{"formula": "TiAlO3", "sg": "R3c, No. 161", "xc": "PBEsol", "cell parameter a [angstrom]": 4.954, "lattice parameter c [angstrom]": 13.31, "ρ_calc [g/cm³]": 4.328, "average nearest-neighbor distance [angstrom]": 1.897, "Al–neighbour distance averaged over the 6 closest atoms [angstrom]": 1.929}